Calculated properties

Task: estimate the r²SCAN result for an In atom (bonded to 6 O; 3.97 Å from the defect) at an O vacancy holding one H (charge -1; as H on metal; the missing O was bonded to 2 Ga and 1 Zn; nearest metals Ga at 1.9 Å, Zn at 2.5 Å, Ga at 2.9 Å, Ga at 3.1 Å and In at 3.6 Å) in InGaZnO₄ in the amorphous phase (remark: not checked against measurements; a learned potential made the glass; metals trap two of the electrons, and in HSE06 such forms are almost never as stable as charge +1; includes a lasting rearrangement of the glass; without the cell's charged background, about 0.2 eV higher per unit of positive charge; with the core hole its sign may differ).
Answer: initial-state In 1s core-level shift (CLS) from the mean In binding energy in the defect-free film -0.43 eV and initial-state indium 1s core-electron binding energy minus that of the same atom without the defect 0.05 eV

Task: estimate the RPBE on r²SCAN geometries result for Co replacing Ti in hexagonal Ti₂AlC (P6₃/mmc, hexagonal) (remark: not checked against measurements).
Answer: Co impurity formation energy, referenced to bulk Co and bulk Ti 2.17 eV

Q: What does r²SCAN+rVV10 give for the reaction H2S(g) → SH* + H* (dissociative adsorption; SH goes to the In atom and H to the P atom) at two top atoms that surface each other across a trough (bare In and bare P) on adsorbate-free InP(110) (A_cell = 1.47 nm²)?
A: The length of the new sulfur–indium bond in the reaction product is 2.47 Å and the length of the new hydrogen–phosphorus bond in the reaction product is 1.42 Å.

Task: estimate the ωB97M-V//ωB97X-D3(BJ) result for the gas-phase reaction HN(CH3)2 + SiCl(OSiH3)3 → HCl + Si(OSiH3)3(N(CH3)2) (second reactant: a molecular model of a chloride; surface modeled: silica) (remark: not checked against measurements).
Answer: enthalpy of the singlet transition state for step 1 of 2 relative to the separated reactants at 298 K -1.6 kJ mol⁻¹

Q: What does rev-vdW-DF2 give for CH₃C(CH₂)CH₂ adsorbed on θ-CuAl₂(001) with Al termination?
A: The net charge of the adsorbed species by Bader analysis is -1.98 e, the adsorbate-induced work function change, one adsorbate per 1.46 nm² is 0.08 eV and the highest adsorbate normal-mode frequency (harmonic approximation) is 2972 cm-1.

Task: estimate the transition-state theory on r²SCAN+rVV10 result for tris(acetylacetonato)iridium adsorbed on a full inhibitor layer of (dimethylamino)trimethylsilane (bound by SiMe3(NMe2) + H* → SiC3H9* + C2H7N; 2.8 per nm²), less one molecule per cell, on amorphous SiO₂ surface with an OH density of 4.1 nm⁻² (in-plane cell area 1.45 nm²) (remark: not checked against measurements; one patch of a glass that a learned potential made; the slab has a lower form; with estimated vibrations).
Answer: Arrhenius activation energy for molecular desorption (250 °C) 0.69 eV, log10 of the attempt frequency for molecular desorption in s⁻¹ at 250 °C 18.9, log10 of the rate constant for non-dissociative desorption in s⁻¹ at 150 °C 10.7 and log10 of the rate constant for non-dissociative desorption in s⁻¹ at 250 °C 12.3

Task: estimate the RPBE-D3//r²SCAN+rVV10 result for CF4 adsorbed on Si(100)-(2×1), with one Cl on each dimer atom (coverage 0.85 per nm², intact) (remark: not checked against measurements).
Answer: electronic adsorption energy ΔE_ads, exothermic negative -0.08 eV

Q: What does PBEsol give for Cl migration by the interstitial mechanism in bixbyite In2O3 (Ia-3) (path: the lowest for long-range travel, charge -1) (remark: not checked against measurements)?
A: The ΔP_min, lowest principal value of the transition-state elastic dipole tensor less the orientational average of the ground-state one (P > 0 for expansion) is -5.5 eV, the second-largest eigenvalue of the migration dipole tensor P_sad − ⟨Pgs⟩, ground state averaged over its orientations, positive sign for dilation is -3.9 eV and the highest principal value of the activation elastic dipole tensor (saddle point minus orientation-averaged ground state, positive for expansion) is 2.4 eV.

Q: What does PBEsol ΔSCF on HSE06 geometries give for an Al atom (bonded to 5 O at 1.82 to 1.94 Å; 5.6 Å into the amorphous Al2O3 from the interface) in a stack of amorphous Al₂O₃ on the (001) surface of bixbyite In₂O₃ (remark: atoms' shifts narrowly missed their lab check; one small model of the interface; the frozen core made Al's shifts 12% off in test molecules)?
A: The Al 2p core-level shift with respect to the mean binding energy in the a-Al₂O₃ interior is 0.13 eV, the ΔEB(Al 2p, initial state) relative to the amorphous Al₂O₃ interior mean is 0.09 eV and the final-state contribution to the Al 2p core-level shift relative to the mean line inside the amorphous Al₂O₃ is 0.04 eV.

Task: estimate the B3LYP-D4/C-PCM result for the intermediate in the aqueous cleavage of the Si-O bond of Si(CH2Cl)(OH)2-OSiH3 (a cluster model of a low-k film or a silane's monolayer) by HF2⁻ (3 further explicit waters, etchant at 1 mol/L, associative path; at this point: adduct).
Answer: Si–O distance to the leaving group 1.710 Å, new Si–F bond length 1.820 Å and angle of the new bond relative to the bond to the leaving group 176 deg

Q: What does harmonic transition-state theory on rev-vdW-DF2 give for the reaction Sc(CH3C(CH2)CH3)Br2* → ScBr2* + CH3C(CH2)CH3* on Al/Sc-terminated Al3Sc(111) (remark: this method missed its lab check on barriers)?
A: The log10 of the rate constant of the forward reaction in s⁻¹ at 200 °C is 4.5, the log10 of the rate constant of the forward reaction in s⁻¹ at 300 °C is 5.7, the log10 of the rate constant of the forward reaction in s⁻¹ at 400 °C is 6.6 and the log10 of the backward rate constant in site⁻¹ s⁻¹ at 300 °C and unit coverages is 8.9.

Q: What does r²SCAN ΔSCF on r²SCAN+rVV10 geometries give for a surface Mo atom (bonded to 10 Mo, and to 2 C and Mo of the adsorbate; 0.1 Å above the adsorbate-free surface's top heavy atom) beside intact adsorbed Mo(CO)6 on bare Mo(110) (coverage 0.89 per nm²) (remark: its lab check passed, but had no case like this; partly dissociated, with a bond stretched by over 18%)?
A: The Mo 3d5/2 binding energy (referenced to the Fermi level, calibrated to one measured line) is 227.93 eV, the Mo 3d5/2 BE shift from the substrate signal is 0.04 eV, the ΔBE_initial(Mo 3d5/2) vs. substrate peak is 0.10 eV and the final-state term of ΔEB(Mo 3d5/2) relative to the substrate peak is -0.06 eV.

Task: estimate the PBE0-D3(BJ)/SMD//B3LYP-D4 result for the aqueous reaction H2O + V(O)(OH)2(OV(O)(OH)2) → V(O)(OH)3 + V(O)(OH)3 (undissociated molecules at 1 mol/L in pure water, no explicit solvent) (remark: checked against only a few measurements).
Answer: ΔrG(25 °C) 6.6 kJ mol⁻¹

Q: What does r²SCAN give for an isolated 0.76 nm thick (100) slab of cubic elemental rhodium (Fm3̄m, cubic) (4-atomic-layer slab, ordered N adsorption on the top side at a coverage of 6.9 × 10¹⁴ atoms/cm²)?
A: The separation of atomic planes 1 and 2 from the top after relaxation is 2.023 Å, the separation of atomic planes 2 and 3 from the top after relaxation is 1.859 Å and the separation of atomic planes 3 and 4 from the top after relaxation is 1.827 Å.

Task: estimate the B3LYP-D4/C-PCM with no outer waters result for the water-solvated [Hf(NCS)(OH)₃(H₂O)₂] complex (distorted octahedral, singlet, ligand bound by 1 N; ligand, in any protonation state: thiocyanate).
Answer: maximum harmonic frequency ω_max 3850 cm-1

Task: estimate the unimolecular rate theory on CCSD(T)//PBE0-D3(BJ) result for gaseous CH3C(CH2)OH (10 Pa in 100 Pa N₂) (remark: the same calculation in ωB97M-V missed its lab check on main-group rates; faster routes may be missing).
Answer: log₁₀ k_uni,tot (s⁻¹), upper bound for one-step decomposition at T = 100 °C -32.3, log₁₀ k_uni,tot (s⁻¹), upper bound for one-step decomposition at T = 200 °C -22.0, log₁₀ k_uni,tot (s⁻¹), upper bound for one-step decomposition at T = 300 °C -15.2, log₁₀ k_uni,tot (s⁻¹), upper bound for one-step decomposition at T = 400 °C -10.4 and temperature at which the upper bound on the total single-step unimolecular decomposition rate constant reaches 0.01 s⁻¹ 695 °C

Q: What does ωB97M(2)//PBE0-D3(BJ) give for the gas-phase reaction Ir(allyl)(C2H4)2 → Ir(C2H4)2 + allyl (remark: not checked against measurements; far from the other functionals)?
A: The reaction enthalpy for bond cleavage at 298 K is 299.4 kJ mol⁻¹.

Task: estimate the one-shot HSE06 on r²SCAN+rVV10 orbitals and geometries result for a freestanding HfO₂ membrane with (110) faces and 8 cation layers, derived from the monoclinic P21/c polymorph (uncapped, biaxial strain: +1.5%) (remark: this method missed its lab check; the k-mesh can miss a band edge).
Answer: E_vac − E_VBM(bulk) averaged over both surfaces 6.87 eV

Task: estimate the optB88-vdW//rev-vdW-DF2 result for SiI3 adsorbed on Si-terminated Mo3Si(110) (remark: the same calculation in rev-vdW-DF2 missed its lab check).
Answer: E_form (ref. HI(g), SiH₄(g), H₂(g)) -4.39 eV

Task: estimate the HSE06 on r²SCAN geometries result for an O atom (neighbours Zn at 1.99 Å (which has 4 O), Zn at 2.08 Å (5 O), In at 2.17 Å (5 O), Zn at 2.22 Å (4 O); H at 1.99 Å; 1.99 Å from the defect) with the most spin in its sphere at interstitial H (charge 0; as H on metal; nearest metals In at 1.9 Å, Ga at 2.0 Å, Zn at 2.4 Å, In at 3.5 Å and Zn at 3.6 Å) in non-crystalline In–Ga–Zn oxide with [In]:[Ga]:[Zn] = 3:1:1 (remark: a learned potential made the glass; the structure isn't a minimum in HSE06; this form is never the stable one in HSE06).
Answer: isotropic ¹⁷O hyperfine constant a_iso -53.0 MHz, smallest-magnitude principal value of the ¹⁷O hyperfine tensor 11.0 MHz, ¹⁷O hyperfine coupling Ayy (intermediate-magnitude principal value) 12.0 MHz and oxygen-17 principal hyperfine parameter A of largest magnitude -181 MHz

Task: estimate the rev-vdW-DF2//r²SCAN+rVV10 result for the reaction Hf(NMe2)4 → C8H23HfN4* + H* (by C-H scission; Hf(NMe2)4 = tetrakis(dimethylamido)hafnium) at a full inhibitor layer of diethyl sulfide (bound by Et2S → C2H5S* + C2H5*; 2.7 per nm²), less one molecule per cell, on bare W(110) (1.48 nm² cell) (remark: not checked against measurements; the inhibitors move aside, over an unknown barrier).
Answer: ΔEr for forming the adsorbed products from the non-interacting reactants -0.95 eV

Task: estimate the r²SCAN result for missing O atom near the interface of amorphous HfO₂ with amorphous InGa₃Zn₂O₈ (1.0 Å into the amorphous HfO2 from interface 1, total charge 0, reaction: the O vacancy + H2 → 2 H on its cations) (remark: one path at one site in one model; the H2 is bound to the site; not checked against measurements).
Answer: ETS − EFS 1.55 eV

Task: estimate the HSE06 on r²SCAN+rVV10 geometries result for Ce-doped orthorhombic Pbcn Hf₀.₅Zr₀.₅O₂ with 6.25% of cation sites doped (εxx = εyy = -1% referred to the polar phase's (001) plane, this phase's own lowest-energy orientation, one SQS realization, Hf₁₅Zr₁₅Ce₂O₆₄) (remark: not checked against measurements).
Answer: highest occupied state relative to that of the polar Pca2_1 film (anion alignment) -0.31 eV and E_CBM − E_CBM(polar Pca21 film), aligned at the anions -0.22 eV

Q: What does rev-vdW-DF2//r²SCAN+rVV10 give for (cyclopentadienyl)trimethoxohafnium adsorbed on hydroxylated monoclinic ZrO2(-111), with 4.5 bridging OH per nm² (1.33 nm² cell) (remark: not checked against measurements; includes a rearrangement of the surface)?
A: The energy of molecular adsorption, with negative values meaning bound is -2.98 eV.